HSE06+D3(BJ) run on TeSe3O8 [Pm] (remark: doubtful: the cell and its end members may not have kept one structure) finished: mixing energy relative to SeO2 and TeO2 in the Pmc21 structure = -0.120 meV per atom
rVV10 run on Te3SeO8 [Pm] (remark: doubtful: the cell and its end members may not have kept one structure) finished: mixing energy relative to SeO2 and TeO2 in the Pmc21 structure = 1.408 meV per atom